Simulation summary

## Ag5CuIn2 in Pmm2
LDA results
atomic volume: 16.6 Å³/atom

## Lu2ScAlO6 in P4/mmm
SevenNet-0 (machine-learned potential) results
atomic volume: 11.3 Å³/atom